Calculated properties

r2SCAN with HSE06 band edges gives N on O's site in Sr2ScTaO6 in P21/c (site 4e at 0.32 0.23 0.03, in the growth that favours it most) (remark: further charges may be stable) an energy of defect formation with the Fermi level at the gap centre of 1.48 eV.
r2SCAN gives a (1 1 0) slab of CeSn3 in Pm-3m, no. 221 (terminated by 2 Sn over CeSn) a WF of 4.23 eV.
r2SCAN+rVV10 on a learned potential's paths predicts that Br migration by the interstitial mechanism in SnBr2 in Pnma (charge: -1, path: the easiest) has a migration barrier of 0.11 eV.
r2SCAN with HSE06 band edges predicts that a sulfur-site vacancy in wurtz-stannite Ag2CdSiS4 (site 2a at 0 0.39 0.87, in the growth that favours it most) has an energy of defect formation with the Fermi level at the gap centre of 1.78 eV.
r2SCAN predicts that the (110) surface of NaGe3P3 in Pmc21 (ending in P over Na) has a position of filled surface states above the valence band edge of 0.19 eV, an offset of the empty surface band minimum below the bulk CBM of 0.27 eV and a mean in-plane tensile surface stress of 0.7 N/m.
r2SCAN gives a (1 0 0) slab of Heusler TbAg2In (terminated by a half layer of Ag over TbIn) a mean in-plane tensile surface stress of 1.0 N/m.
r2SCAN with HSE06 band edges gives an oxygen-site vacancy in Au3ScO6 in P-1, no. 2 (site 2i at 0.32 0.65 0.67) (remark: further charges may be stable) a number of unpaired electrons in the 0 charge state of 0.00 and a number of unpaired electrons in the -1 charge state of 1.
DD-RSH-CAM gives the sodium interstitial in ZrO2 in P42/nmc, no. 137 (remark: further charges may be stable) a no-phonon line energy for hole trapping by the defect in charge state 0 of 6.07 eV, a reorganization energy for hole capture by the q = 0 defect of 0.94 eV, an average phonon energy for hole capture in charge state 0 of 72 meV, a lower-bound Huang-Rhys factor for capture of a hole by the defect with charge 0 of 13.0, a classical activation energy for non-radiative capture of a hole by the defect with charge 0 of 7.01 eV and a free-to-bound emission peak (radiative hole capture, initial q = 0) of 5.13 eV.
r2SCAN predicts that the (010) surface of Ho2Zn(SO4)2(TeO3)2 in P-1 (ending in O over O and OTe) has a shift of the outer O atoms toward the vacuum, relative to the slab midplane of -0.14 Å.
r2SCAN gives a (1 0 0) slab of K4ThMo4O16 in I41/a, no. 88 (terminated by O (out of MoO) over K, O, Mo (out of MoO) and 2 O) a position of filled surface states above the valence band edge of 0.18 eV and a mean in-plane tensile surface stress of 0.4 N/m.
r2SCAN+rVV10 gives a (1 0 -1) slab of La6P5 in C2/m, no. 12 (terminated by La over La4P5) a surface energy of 0.83 J/m2.
r2SCAN+rVV10 predicts that a (10-12) slab of CaZn2Sb2 in P-3m1, no. 164 (terminated by a half layer of Ca over Zn, from the bulk band edges) has a valence band maximum below the vacuum level of 3.37 eV.